{"formula": "B-doped Ge (Fd-3m, 3.12 at.% substitutional B, 1.4×10²¹ cm⁻³)", "case": "regularly spaced neutral dopants, constrained to the pristine r2SCAN cell, no SO coupling, CBM assigned to the L point", "xc": "r2SCAN", "remark": "the same calculation in HSE06 missed its lab check", "Moss–Burstein shift from rigid-band doping of the pure host to the same hole concentration [eV]": 0.923, "optical effective mass of the undoped host at the same hole concentration in the rigid-band approximation [m_e]": 0.316, "ħω_p (unscreened, undoped host in the RBA, equal hole density) [eV]": 2.44}
{"formula": "SnO2 (P42/mnm) with As on 4.17% of the Sn sites (1.1×10²¹ cm⁻³)", "case": "periodic array of neutral dopants, at the undoped r2SCAN lattice, no spin-orbit coupling", "xc": "TASK on r²SCAN geometries", "remark": "the same calculation in HSE06 missed its lab check", "Burstein–Moss shift of the undoped host at the same electron concentration in the rigid-band approximation [eV]": 1.405, "m*_opt (undoped host, rigid bands, same electron concentration) [m_e]": 0.414, "unscreened plasmon energy of the undoped host at matched electron density in the rigid-band approximation (RBA) [eV]": 1.96}
{"formula": "heavily doped Ge (Fd-3m) with In substituting for 0.463% of the host atoms (2.0×10²⁰ cm⁻³)", "case": "regularly spaced neutral dopants, constrained to the pristine r2SCAN cell, no SO coupling, CBM assigned to the L point", "xc": "TASK on r²SCAN geometries", "remark": "the same calculation in HSE06 missed its lab check", "Moss–Burstein shift from rigid-band doping of the pure host to the same hole concentration [eV]": 0.332, "optical effective mass of the undoped host at the same hole concentration in the rigid-band approximation [m_e]": 0.238, "ħω_p (unscreened, undoped host in the RBA, equal hole density) [eV]": 1.08}
{"formula": "bulk InAs (F-43m) in which 1.56% of the arsenic sites are occupied by sulfur (impurity density 2.8×10²⁰ cm⁻³)", "case": "periodically arranged neutral impurities, cell dimensions from r2SCAN+rVV10 for the undoped crystal, no spin-orbit interaction", "xc": "r2SCAN", "remark": "the same calculation in HSE06 missed its lab check; the sampled k-points may miss some valleys", "increase in the optical gap ΔE_g,opt (undoped host, equal electron density in jellium) [eV]": 1.287, "electron optical effective mass (undoped host, same electron concentration, jellium background) [m_e]": 0.233, "unscreened plasma energy ħω_p of the undoped host at the same electron density in jellium [eV]": 1.28}
{"formula": "InAs:Be (F-43m, [Be] = 1.1×10²¹ cm⁻³, 6.25% of the In sublattice)", "case": "periodically arranged neutral impurities, cell dimensions from r2SCAN+rVV10 for the undoped crystal, no spin-orbit interaction", "xc": "HSE06 on r²SCAN geometries", "remark": "this method missed its lab check", "Moss–Burstein shift from rigid-band doping of the pure host to the same hole concentration [eV]": 0.592, "optical effective mass of the undoped host at the same hole concentration in the rigid-band approximation [m_e]": 0.477, "ħω_p (unscreened, undoped host in the RBA, equal hole density) [eV]": 1.79}
{"formula": "β-Ga2O3 (space group C2/m) doped with 9.5×10²⁰ cm⁻³ Zr substituting for 2.5% of the Ga", "case": "uncharged dopants in a regular array, each next to 6 oxygen atoms, r2SCAN lattice as before doping, SOC ignored", "xc": "TASK on r²SCAN geometries", "remark": "the same calculation in HSE06 missed its lab check", "Burstein–Moss shift of the undoped host at the same electron concentration in the rigid-band approximation [eV]": 0.982, "m*_opt (undoped host, rigid bands, same electron concentration) [m_e]": 0.438, "unscreened plasmon energy of the undoped host at matched electron density in the rigid-band approximation (RBA) [eV]": 1.73}
{"formula": "bulk InP (F-43m) in which 3.7% of the indium sites are occupied by beryllium (impurity density 7.3×10²⁰ cm⁻³)", "case": "periodically arranged neutral impurities, cell dimensions from r2SCAN+rVV10 for the undoped crystal, no spin-orbit interaction", "xc": "TASK on r²SCAN geometries", "remark": "the same calculation in HSE06 missed its lab check", "blue shift of the absorption edge [eV]": 0.366, "hole effective mass from the plasma frequency [m_e]": 0.514, "bare plasma energy [eV]": 1.40}
{"formula": "Se-doped GaN (P63mc, 1.39% of N sites substituted, 6.1×10²⁰ cm⁻³)", "case": "neutral dopants on a regular lattice, r2SCAN cell of the dopant-free crystal, SOC off", "xc": "LAK on r²SCAN geometries", "remark": "the same calculation in HSE06 missed its lab check", "Burstein–Moss shift of the undoped host at the same electron concentration in the rigid-band approximation [eV]": 1.049, "m*_opt (undoped host, rigid bands, same electron concentration) [m_e]": 0.373, "unscreened plasmon energy of the undoped host at matched electron density in the rigid-band approximation (RBA) [eV]": 1.50}
{"formula": "InGaZnO4 (R3m) doped with hafnium to 7.7×10²⁰ atoms/cm³ (6.25% of the zinc sites)", "case": "Ga/Zn layer-ordered crystal, periodic neutral dopants, pristine r2SCAN cell, no SOC", "xc": "r2SCAN", "remark": "the same calculation in HSE06 missed its lab check", "Burstein–Moss shift of the undoped host at the same electron concentration in the rigid-band approximation [eV]": 1.439, "m*_opt (undoped host, rigid bands, same electron concentration) [m_e]": 0.498, "unscreened plasmon energy of the undoped host at matched electron density in the rigid-band approximation (RBA) [eV]": 2.06}
{"formula": "β-Ga2O3 (C2/m) with H on 2.78% of the O sites (1.6×10²¹ cm⁻³)", "case": "periodic array of neutral dopants, site beside 3 Ga (1 of them tetrahedral), at the undoped r2SCAN lattice, site symmetry m, no spin-orbit coupling", "xc": "HSE06 on r²SCAN geometries", "remark": "this method missed its lab check; another form is close in energy, and other methods may prefer it", "Burstein–Moss shift of the undoped host at the same electron concentration in the rigid-band approximation [eV]": 1.395, "m*_opt (undoped host, rigid bands, same electron concentration) [m_e]": 0.466, "unscreened plasmon energy of the undoped host at matched electron density in the rigid-band approximation (RBA) [eV]": 2.17}
{"formula": "bulk GaAs (F-43m) in which 3.12% of the arsenic sites are occupied by carbon (impurity density 6.9×10²⁰ cm⁻³)", "case": "neutral dopants on a regular lattice, r2SCAN cell of the dopant-free crystal, SOC off", "xc": "r2SCAN", "remark": "the same calculation in HSE06 missed its lab check", "Moss–Burstein shift from rigid-band doping of the pure host to the same hole concentration [eV]": 0.417, "optical effective mass of the undoped host at the same hole concentration in the rigid-band approximation [m_e]": 0.409, "ħω_p (unscreened, undoped host in the RBA, equal hole density) [eV]": 1.52}
{"formula": "heavily doped Ge (Fd-3m) with Sb substituting for 1.56% of the host atoms (6.8×10²⁰ cm⁻³)", "case": "regularly spaced neutral dopants, constrained to the pristine r2SCAN cell, no SO coupling, CBM assigned to the L point", "xc": "TASK on r²SCAN geometries", "remark": "the same calculation in HSE06 missed its lab check", "Burstein–Moss shift of the undoped host at the same electron concentration in the rigid-band approximation [eV]": 0.540, "m*_opt (undoped host, rigid bands, same electron concentration) [m_e]": 0.166, "unscreened plasmon energy of the undoped host at matched electron density in the rigid-band approximation (RBA) [eV]": 2.38}
{"formula": "heavily doped Ge (Fd-3m) with Sb substituting for 0.781% of the host atoms (3.4×10²⁰ cm⁻³)", "case": "regularly spaced neutral dopants, constrained to the pristine r2SCAN cell, no SO coupling, CBM assigned to the L point", "xc": "HSE06 on r²SCAN geometries", "remark": "this method missed its lab check", "Burstein–Moss shift of the undoped host at the same electron concentration in the rigid-band approximation [eV]": 0.358, "m*_opt (undoped host, rigid bands, same electron concentration) [m_e]": 0.146, "unscreened plasmon energy of the undoped host at matched electron density in the rigid-band approximation (RBA) [eV]": 1.80}
{"formula": "InP:Si (F-43m, [Si] = 1.2×10²¹ cm⁻³, 6.25% of the In sublattice)", "case": "periodically arranged neutral impurities, cell dimensions from r2SCAN+rVV10 for the undoped crystal, no spin-orbit interaction", "xc": "TASK on r²SCAN geometries", "remark": "the same calculation in HSE06 missed its lab check; the sampled k-points may miss some valleys", "increase in the optical gap ΔE_g,opt (undoped host, equal electron density in jellium) [eV]": 0.937, "electron optical effective mass (undoped host, same electron concentration, jellium background) [m_e]": 0.308, "unscreened plasma energy ħω_p of the undoped host at the same electron density in jellium [eV]": 2.34}
{"formula": "InGaZnO4 (R3m) with Ti on 25% of the Ga sites (3.1×10²¹ cm⁻³)", "case": "crystal with Ga and Zn in separate layers, periodic array of neutral dopants, at the undoped r2SCAN lattice, no spin-orbit coupling", "xc": "TASK on r²SCAN geometries", "remark": "the same calculation in HSE06 missed its lab check; dopant states pin the Fermi level, so the carrier count is an estimate", "Burstein–Moss shift of the undoped host at the same electron concentration in the rigid-band approximation [eV]": 1.173, "m*_opt (undoped host, rigid bands, same electron concentration) [m_e]": 0.450, "unscreened plasmon energy of the undoped host at matched electron density in the rigid-band approximation (RBA) [eV]": 1.91}
{"formula": "ZnO (P63mc) with Ti on 2.78% of the Zn sites (1.2×10²¹ cm⁻³)", "case": "periodic array of neutral dopants, at the undoped r2SCAN lattice, no spin-orbit coupling", "xc": "r2SCAN", "remark": "the same calculation in HSE06 missed its lab check", "Burstein–Moss shift of the undoped host at the same electron concentration in the rigid-band approximation [eV]": 1.891, "m*_opt (undoped host, rigid bands, same electron concentration) [m_e]": 0.566, "unscreened plasmon energy of the undoped host at matched electron density in the rigid-band approximation (RBA) [eV]": 2.39}
{"formula": "bulk InAs (F-43m) in which 3.12% of the indium sites are occupied by germanium (impurity density 5.6×10²⁰ cm⁻³)", "case": "periodically arranged neutral impurities, cell dimensions from r2SCAN+rVV10 for the undoped crystal, no spin-orbit interaction", "xc": "TASK on r²SCAN geometries", "remark": "the same calculation in HSE06 missed its lab check; the sampled k-points may miss some valleys", "increase in the optical gap ΔE_g,opt (undoped host, equal electron density in jellium) [eV]": 1.363, "electron optical effective mass (undoped host, same electron concentration, jellium background) [m_e]": 0.261, "unscreened plasma energy ħω_p of the undoped host at the same electron density in jellium [eV]": 1.71}
{"formula": "Mg-doped GaN (P63mc, 6.25% of Ga sites substituted, 2.7×10²¹ cm⁻³)", "case": "neutral dopants on a regular lattice, r2SCAN cell of the dopant-free crystal, SOC off", "xc": "r2SCAN", "remark": "the same calculation in HSE06 missed its lab check; the Fermi level is uncertain", "blue shift of the absorption edge [eV]": 0.361}
{"formula": "InAs (F-43m) with Si on 3.7% of the As sites (6.6×10²⁰ cm⁻³)", "case": "periodic array of neutral dopants, at the undoped r2SCAN+rVV10 lattice, no spin-orbit coupling", "xc": "TASK on r²SCAN geometries", "remark": "the same calculation in HSE06 missed its lab check", "blue shift of the absorption edge [eV]": 0.386, "hole effective mass from the plasma frequency [m_e]": 0.464, "bare plasma energy [eV]": 1.40}
{"formula": "As-doped Ge (Fd-3m, 3.12 at.% substitutional As, 1.4×10²¹ cm⁻³)", "case": "regularly spaced neutral dopants, constrained to the pristine r2SCAN cell, no SO coupling, CBM assigned to the L point", "xc": "TASK on r²SCAN geometries", "remark": "the same calculation in HSE06 missed its lab check; the sampled k-points may miss some valleys", "increase in the optical gap ΔE_g,opt (undoped host, equal electron density in jellium) [eV]": 0.659, "electron optical effective mass (undoped host, same electron concentration, jellium background) [m_e]": 0.193, "unscreened plasma energy ħω_p of the undoped host at the same electron density in jellium [eV]": 3.12}
{"formula": "bulk InP (F-43m) in which 3.7% of the indium sites are occupied by cadmium (impurity density 7.3×10²⁰ cm⁻³)", "case": "periodically arranged neutral impurities, cell dimensions from r2SCAN+rVV10 for the undoped crystal, no spin-orbit interaction", "xc": "LAK on r²SCAN geometries", "remark": "the same calculation in HSE06 missed its lab check", "Moss–Burstein shift from rigid-band doping of the pure host to the same hole concentration [eV]": 0.347, "optical effective mass of the undoped host at the same hole concentration in the rigid-band approximation [m_e]": 0.555, "ħω_p (unscreened, undoped host in the RBA, equal hole density) [eV]": 1.34}
{"formula": "bulk InAs (F-43m) in which 1.56% of the arsenic sites are occupied by silicon (impurity density 2.8×10²⁰ cm⁻³)", "case": "periodically arranged neutral impurities, cell dimensions from r2SCAN+rVV10 for the undoped crystal, no spin-orbit interaction", "xc": "r2SCAN", "remark": "the same calculation in HSE06 missed its lab check", "blue shift of the absorption edge [eV]": 0.234, "hole effective mass from the plasma frequency [m_e]": 0.483, "bare plasma energy [eV]": 0.890}
{"formula": "bulk InAs (F-43m) in which 1.56% of the indium sites are occupied by cadmium (impurity density 2.8×10²⁰ cm⁻³)", "case": "periodically arranged neutral impurities, cell dimensions from r2SCAN+rVV10 for the undoped crystal, no spin-orbit interaction", "xc": "r2SCAN", "remark": "the same calculation in HSE06 missed its lab check", "blue shift of the absorption edge [eV]": 0.236, "hole effective mass from the plasma frequency [m_e]": 0.480, "bare plasma energy [eV]": 0.893}
{"formula": "InP:Ge (F-43m, [Ge] = 1.2×10²¹ cm⁻³, 6.25% of the P sublattice)", "case": "periodically arranged neutral impurities, cell dimensions from r2SCAN+rVV10 for the undoped crystal, no spin-orbit interaction", "xc": "TASK on r²SCAN geometries", "remark": "the same calculation in HSE06 missed its lab check", "blue shift of the absorption edge [eV]": 0.267}
{"formula": "GaAs (F-43m) with Mg on 3.7% of the Ga sites (8.1×10²⁰ cm⁻³)", "case": "periodic array of neutral dopants, at the undoped r2SCAN lattice, no spin-orbit coupling", "xc": "HSE06 on r²SCAN geometries", "remark": "this method missed its lab check", "blue shift of the absorption edge [eV]": 0.445, "hole effective mass from the plasma frequency [m_e]": 0.425, "bare plasma energy [eV]": 1.63}
{"formula": "heavily doped Ge (Fd-3m) with As substituting for 0.463% of the host atoms (2.0×10²⁰ cm⁻³)", "case": "regularly spaced neutral dopants, constrained to the pristine r2SCAN cell, no SO coupling, CBM assigned to the L point", "xc": "r2SCAN", "remark": "the same calculation in HSE06 missed its lab check", "Burstein–Moss shift of the undoped host at the same electron concentration in the rigid-band approximation [eV]": 0.300, "m*_opt (undoped host, rigid bands, same electron concentration) [m_e]": 0.135, "unscreened plasmon energy of the undoped host at matched electron density in the rigid-band approximation (RBA) [eV]": 1.44}
{"formula": "InP:Be (F-43m, [Be] = 1.2×10²¹ cm⁻³, 6.25% of the In sublattice)", "case": "periodically arranged neutral impurities, cell dimensions from r2SCAN+rVV10 for the undoped crystal, no spin-orbit interaction", "xc": "r2SCAN", "remark": "the same calculation in HSE06 missed its lab check", "Moss–Burstein shift from rigid-band doping of the pure host to the same hole concentration [eV]": 0.519, "optical effective mass of the undoped host at the same hole concentration in the rigid-band approximation [m_e]": 0.540, "ħω_p (unscreened, undoped host in the RBA, equal hole density) [eV]": 1.77}
{"formula": "Sb-doped ZnO (P63mc, 1.39% of Zn sites substituted, 5.9×10²⁰ cm⁻³)", "case": "periodic dopant array, charge state q = 0, cell fixed to the undoped r2SCAN lattice, local symmetry 3m, no SOC", "xc": "r2SCAN", "remark": "the same calculation in HSE06 missed its lab check; another form is close in energy, and other methods may prefer it", "Burstein–Moss shift of the undoped host at the same electron concentration in the rigid-band approximation [eV]": 0.956, "m*_opt (undoped host, rigid bands, same electron concentration) [m_e]": 0.395, "unscreened plasmon energy of the undoped host at matched electron density in the rigid-band approximation (RBA) [eV]": 1.43}
{"formula": "GaAs:Be (F-43m, [Be] = 1.4×10²¹ cm⁻³, 6.25% of the Ga sublattice)", "case": "neutral dopants on a regular lattice, r2SCAN cell of the dopant-free crystal, SOC off", "xc": "HSE06 on r²SCAN geometries", "remark": "this method missed its lab check", "blue shift of the absorption edge [eV]": 0.683, "hole effective mass from the plasma frequency [m_e]": 0.433, "bare plasma energy [eV]": 2.09}
{"formula": "InAs (F-43m) with Zn on 1.56% of the In sites (2.8×10²⁰ cm⁻³)", "case": "periodic array of neutral dopants, at the undoped r2SCAN+rVV10 lattice, no spin-orbit coupling", "xc": "LAK on r²SCAN geometries", "remark": "the same calculation in HSE06 missed its lab check", "Moss–Burstein shift from rigid-band doping of the pure host to the same hole concentration [eV]": 0.239, "optical effective mass of the undoped host at the same hole concentration in the rigid-band approximation [m_e]": 0.482, "ħω_p (unscreened, undoped host in the RBA, equal hole density) [eV]": 0.891}
{"formula": "bulk InP (F-43m) in which 3.12% of the indium sites are occupied by silicon (impurity density 6.1×10²⁰ cm⁻³)", "case": "periodically arranged neutral impurities, cell dimensions from r2SCAN+rVV10 for the undoped crystal, no spin-orbit interaction", "xc": "LAK on r²SCAN geometries", "remark": "the same calculation in HSE06 missed its lab check", "Burstein–Moss shift of the undoped host at the same electron concentration in the rigid-band approximation [eV]": 0.891, "m*_opt (undoped host, rigid bands, same electron concentration) [m_e]": 0.293, "unscreened plasmon energy of the undoped host at matched electron density in the rigid-band approximation (RBA) [eV]": 1.70}
{"formula": "bulk InP (F-43m) in which 3.7% of the phosphorus sites are occupied by silicon (impurity density 7.3×10²⁰ cm⁻³)", "case": "periodically arranged neutral impurities, cell dimensions from r2SCAN+rVV10 for the undoped crystal, no spin-orbit interaction", "xc": "HSE06 on r²SCAN geometries", "remark": "this method missed its lab check", "Moss–Burstein shift from rigid-band doping of the pure host to the same hole concentration [eV]": 0.382, "optical effective mass of the undoped host at the same hole concentration in the rigid-band approximation [m_e]": 0.500, "ħω_p (unscreened, undoped host in the RBA, equal hole density) [eV]": 1.42}